Simulation summary

## c-BN, sulfur-vacancy pair (S(N)–V(B)), charge +1, spin 1/2, about Cs symmetry, nucleus: N with 3 B at 1.53 to 1.56 Å, 2.86 Å from the atom with the most spin
PBEsol on HSE06 geometries results
remark: may be spin-contaminated
isotropic ¹⁴N hyperfine coupling a: -24.6 MHz
axial ¹⁴N hyperfine coupling b (A∥ = a + 2b): -16.5 MHz
quadrupole coupling eQVzz/h of ¹⁴N: 1.93 MHz
net spin on the atom (in its Voronoi cell): -0.289 electrons

## wurtzite GaN (No. 186), lithium-phosphorus pair (Li(Ga)–P(N)), charge +1, spin 1/2, about C1 symmetry, nucleus: N with 1 P at 1.75 Å, 2 Ga at 1.99 to 2.00 Å and 1 Li at 2.00 Å, 1.75 Å from the atom with the most spin
DD-PBE0 on HSE06 geometries results
remark: this charge is never the stable one
isotropic ¹⁴N hyperfine coupling a: 1.67 MHz
axial ¹⁴N hyperfine coupling b (A∥ = a + 2b): 3.49 MHz
quadrupole coupling eQVzz/h of ¹⁴N: 2.99 MHz
net spin on the atom (in its Voronoi cell): 0.061 electrons

## 2H-AlN, gallium-magnesium pair (Ga(Al)–Mg(Al)), charge 0, spin 1/2, about Cs symmetry, nucleus: N with 4 Al at 1.89 to 1.90 Å, 2.9 Å from the atom with the most spin, mean of 2 alike
PBEsol on HSE06 geometries results
isotropic ¹⁴N hyperfine coupling a: 1.60 MHz
axial ¹⁴N hyperfine coupling b (A∥ = a + 2b): 2.88 MHz
quadrupole coupling eQVzz/h of ¹⁴N: 0.31 MHz
net spin on the atom (in its Voronoi cell): 0.055 electrons

## beta-Si3N4, hafnium-vacancy pair (Hf(Si)–V(N)), charge 0, spin 1/2, on the N site with 3 Si at a mean 1.73 Å, about Cs symmetry, nucleus: N with 3 Si at 1.75 to 1.79 Å and 1 Hf at 2.74 Å, 2.74 Å from the atom with the most spin
r²SCAN on HSE06 geometries results
remark: in a test radical the isotropic part was over 25% off the all-electron value
isotropic ¹⁴N hyperfine coupling a: 36.1 MHz
axial ¹⁴N hyperfine coupling b (A∥ = a + 2b): 3.14 MHz

## MgO (magnesium oxide) (No. 225), nitrogen-sodium pair (N(O)–Na(Mg)), charge +3, spin 1/2, about C1 symmetry, nucleus: N with 2 O at 1.36 to 1.37 Å, 3 Mg at 1.96 to 2.35 Å and 1 Na at 2.31 Å, part of the defect and with the most spin
HSE06 results
isotropic ¹⁴N hyperfine coupling a: 37.7 MHz
axial ¹⁴N hyperfine coupling b (A∥ = a + 2b): 36.3 MHz
quadrupole coupling eQVzz/h of ¹⁴N: 5.04 MHz
field-gradient asymmetry η: 0.47
net spin on the atom (in its Voronoi cell): 0.555 electrons
net s spin on the atom (in its PAW sphere): 0.020 electrons

## hafnon (HfSiO4), nitrogen-phosphorus pair (N(O)–P(Si)), charge +1, spin 1/2, about Cs symmetry, nucleus: N with 1 P at 1.63 Å and 2 Hf at 2.24 to 2.32 Å, part of the defect and with the most spin
r²SCAN on HSE06 geometries results
remark: in a test radical the isotropic part was over 25% off the all-electron value
isotropic ¹⁴N hyperfine coupling a: 49.0 MHz
axial ¹⁴N hyperfine coupling b (A∥ = a + 2b): 38.2 MHz

## cubic Y2O3 (Ia-3), Al on Y's site next to N on O's site, charge 0, spin 1/2, on the Y site with 6 O at a mean 2.28 Å, about C1 symmetry, nucleus: N with 1 Al at 1.95 Å and 3 Y at 2.46 to 2.56 Å, part of the defect and with the most spin
r²SCAN on HSE06 geometries results
remark: in a test radical the isotropic part was over 25% off the all-electron value
isotropic ¹⁴N hyperfine coupling a: 43.8 MHz
axial ¹⁴N hyperfine coupling b (A∥ = a + 2b): 36.9 MHz

## m-ZrO2, gallium-nitrogen pair (Ga(Zr)–N(O)), charge -1, spin 1/2, on the O site with 3 Zr at a mean 2.09 Å, about C1 symmetry, nucleus: N with 1 Ga at 1.98 Å and 2 Zr at 2.20 to 2.21 Å, part of the defect and with the most spin
DD-PBE0 on HSE06 geometries results
remark: this charge is never the stable one
isotropic ¹⁴N hyperfine coupling a: 20.9 MHz
axial ¹⁴N hyperfine coupling b (A∥ = a + 2b): 37.9 MHz
quadrupole coupling eQVzz/h of ¹⁴N: 5.74 MHz
net spin on the atom (in its Voronoi cell): 0.886 electrons